Calculated properties

According to HSE06 hybrid DFT, YI3 in No. 148 has a calculated monolayer band gap of 3.92 eV.